rev-vdW-DF2 run on Co(0001), with a full layer of H in fcc hollows, band of the in-plane vibration of H bonded to three Co (the 2nd highest in wavenumber of 4 such; 19 modes per cell), 0.8 nm² cell (remark: not checked against measurements) finished: infrared intensity (per cell, field normal to the surface) = 0.0 km/mol
rev-vdW-DF2 run on α-cristobalite SiO2(101) with 4.9 single silanols per nm², band of the bend of OH bonded to Si (mixed with the Si-O stretch of OH bonded to Si; motion of the slab's own bonds; the higher in wavenumber of 2 such; one mode per cell) at the reacting site before the step O-MoOCl3* + NH3 → O-MoOCl2(NH2)* + HCl (earlier: MoOCl4 binds at O-H and loses Cl as HCl), 1.6 nm² cell (remark: not checked against measurements) finished: infrared intensity (per cell, field normal to the surface) = 100 km/mol
GGA-PBEsol run on amorphous InGaZnO4 with a surface OH density of 6.9 nm⁻², band of the O-H stretch of weakly hydrogen-bonded OH bonded to Ga and In (one mode per cell) at the reacting site after the step O-H* + Si(OEt)4 → O-Si(OEt)3* + EtOH, 1.2 nm² cell (remark: not checked against measurements; one small patch, and a learned potential made the glass; the product may have lower forms; rough, from few k-points) finished: infrared intensity (per cell, summed over both in-plane directions) = 180 km/mol
GGA-PBEsol run on H/Si0.5Ge0.5(100)-(2×1) with two H per dimer (one on each atom), band of the umbrella of CH3 bonded to Si (3 modes per cell) at the reacting site after the step Si-H* + SiMe3(NMe2) → Si-SiMe3* + HNMe2, 1.2 nm² cell (remark: not checked against measurements; one random arrangement of the alloy; the product may have lower forms) finished: infrared intensity (per cell, field normal to the surface) = 5.2 km/mol
r²SCAN+rVV10 run on hydroxylated α-Al2O3(0001), with 15.3 bridging OH per nm², band of the rock of CH3 bonded to Si (mixed with the antisymmetric Si-C stretch of CH3 bonded to Si; the 3rd highest in wavenumber of 3 such; 2 modes per cell) at the reacting site before the step O-SiMe3* + AlMe3 → O-AlMe2* + SiMe4 (earlier: SiMe3(NMe2) binds at O-H and loses NMe2 as HNMe2), 1.4 nm² cell (remark: not checked against measurements) finished: infrared intensity (per cell, field normal to the surface) = 13 km/mol
r²SCAN+rVV10 run on GaAs(110) with 1 ML OH atop surface Ga and 1 ML H atop surface As (one per site), band of the torsion of OH bonded to Ga (mixed with the skeletal bend at Mo bonded to Cl and three O; the 3rd highest in wavenumber of 3 such; one mode per cell) at the reacting site after the step O-H* + MoO2Cl2 → O-MoO2Cl* + HCl, 1.4 nm² cell (remark: not checked against measurements; the product may have lower forms; less sure, as it couples to atoms that were held) finished: infrared intensity (per cell, field normal to the surface) = 0.3 km/mol
GGA-PBEsol run on 2×2 adatom structure of clean Si(111), band of the rock of AsH2 bonded to Si (one mode per cell) at the reacting site after the step AsH3(g) → AsH2* + H* (at an adatom and the nearest rest atom (bare Si and bare Si)), 1.5 nm² cell (remark: not checked against measurements; the product may have lower forms) finished: infrared intensity (per cell, field normal to the surface) = 0.0 km/mol
GGA-PBEsol run on amorphous Si3N4 surface carrying 4.3 × 10¹⁴ NH2/cm² and 4.3 × 10¹⁴ NH/cm², band of the antisymmetric N-H stretch of NH2 bonded to Si (the lower in wavenumber of 2 such; one mode per cell) at the reacting site before the step N-H* + HfCl4 → N-HfCl3* + HCl, 1.2 nm² cell (remark: not checked against measurements; one small patch, and a learned potential made the glass; rough, from few k-points) finished: infrared intensity (per cell, summed over both in-plane directions) = 12 km/mol
GGA-PBEsol run on InAs(110), clean surface, band of the symmetric C-H stretch of CH3 bonded to N (one mode per cell) at the reacting site after the step SiMe3(NMe2) → SiMe3* + NMe2*, 1.6 nm² cell (remark: not checked against measurements; the product may have lower forms; rough, from few k-points) finished: infrared intensity (per cell, summed over both in-plane directions) = 700 km/mol
rev-vdW-DF2 run on adsorbate-free Ru(0001), band of the skeletal bend at CH bonded to two C and Ru (mixed with the bend of CH bonded to two C and Ru; skeletal bend at Ru bonded to two C and 9 Ru; the higher in wavenumber of 2 such; one mode per cell) at the reacting site before the step C5H5* + H* → CpH (earlier: CpH dissociates at a bond to H), 1.0 nm² cell (remark: not checked against measurements) finished: infrared intensity (per cell, field normal to the surface) = 0.0 km/mol
rev-vdW-DF2 run on hydroxylated monoclinic HfO2(-111), with 2.3 terminal OH and 2.3 bridging OH per nm², band of the wag of CH2 bonded to Al and C (mixed with the rock of CH3 bonded to C; 2 modes per cell) at the reacting site after the step O-H* + AlEt3 → O-AlEt2* + C2H6, 1.3 nm² cell (remark: not checked against measurements; the product may have lower forms) finished: infrared intensity (per cell, field normal to the surface) = 2.8 km/mol
r²SCAN+rVV10 run on bare Ir(111), band of the umbrella of CH3 bonded to Ir (one mode per cell) at the reacting site after the step Pt(MeCp)Me3 → Pt(MeCp)Me2* + Me*, 1.0 nm² cell (remark: not checked against measurements; other bonds also changed, which the equation doesn't show; the product may have lower forms) finished: infrared intensity (per cell, field normal to the surface) = 0.3 km/mol
r²SCAN+rVV10 run on clean (-111) surface of ZrO2 in the monoclinic phase, band of the Mo-O stretch of O bonded to Mo and Zr (the higher in wavenumber of 2 such; one mode per cell) at the reacting site after the step MoO2Cl2 → MoO2Cl* + Cl*, 1.3 nm² cell (remark: not checked against measurements; the product may have lower forms) finished: infrared intensity (per cell, field normal to the surface) = 11 km/mol
rev-vdW-DF2 run on adsorbate-free Mo(110), band of the Si-C stretch of CH3 bonded to Si (one mode per cell) at the reacting site before the step Cl* + SiMe3* → SiMe3Cl (earlier: SiMe3Cl dissociates at its bond to Cl), 1.1 nm² cell (remark: not checked against measurements) finished: infrared intensity (per cell, field normal to the surface) = 1.8 km/mol
r²SCAN+rVV10 run on otherwise hydrogen-terminated Ge(110) surface, band of the Ge-H stretch of GeH bonded to three Ge (2 modes per cell) beside the reacting site before the step B2H6(g) → BH3* + BH3(g) (at two bonded surface atoms (bare Ge and bare Ge)), 1.4 nm² cell (remark: not checked against measurements) finished: infrared intensity (per cell, field normal to the surface) = 32 km/mol
GGA-PBEsol run on AlN(10-10) with 1 ML NH2 atop surface Al and 1 ML H atop surface N (one per site), band of the antisymmetric Al-N stretch of NH bonded to three Al (one mode per cell) at the reacting site before the step N-H* + MoO2Cl2 → N-MoO2Cl* + HCl, 0.9 nm² cell (remark: not checked against measurements; less sure, as it couples to atoms that were held; rough, from few k-points) finished: infrared intensity (per cell, summed over both in-plane directions) = 330 km/mol